DFT results

When SiI2 adsorbate on the silicon-terminated (112) face of tetragonal-phase WSi2 is calculated with r²SCAN+rVV10//rev-vdW-DF2 (remark: the same calculation in rev-vdW-DF2 missed its lab check on binding energies; a pose with a barely broken bond is lower; some starts fell apart, so it may be short-lived), the harmonic free energy of adsorption at 10 Pa (200 °C) is -1.45 eV, the harmonic free energy of adsorption at 10 Pa (300 °C) is -1.18 eV and the harmonic free energy of adsorption at 10 Pa (400 °C) is -0.91 eV.
We ran transition-state theory on rev-vdW-DF2//r²SCAN+rVV10 on the reaction O-[C8H11O2Si]* + HfCl4 → O-HfCl3* + [C8H11O2Si]Cl at a full inhibitor layer of trimethoxy(phenyl)silane (bound by SiPh(OMe)3 + H* → SiC8H11O2* + CH4O; 2.1 per nm²) on a-SiO2 (4.1 OH/nm²) (1.45 nm² cell, gas at 10 Pa) (remark: not checked against measurements; one patch of a glass that a learned potential made; the slab has a lower form; with estimated vibrations) and found that its log10 of the rate constant of the reaction from the adsorbed state in s⁻¹ (250 °C) is -10.7.
We ran PBE0-D3(BJ) on the gas-phase reaction Sc(dmap)3 → Sc(dmap)2 + dmap (dmap: 1-dimethylamino-2-propoxo) (remark: not checked against measurements; the functionals disagree widely) and found that its bond dissociation enthalpy at 298 K is 485.1 kJ/mol and its reaction entropy at 298 K and 1 bar is 239 J/(mol K).
We ran r²SCAN+rVV10//rev-vdW-DF2 on the reaction cod* + O* → cyclo[CH2CH2CHCHCH2CHCHCH]* + OH* on Rh(211) (cod: 1,5-cyclooctadiene) (remark: the same calculation in rev-vdW-DF2 missed its lab check; the slab's lower magnetic state isn't used) and found that its activation barrier from the separately adsorbed reactants is 1.51 eV.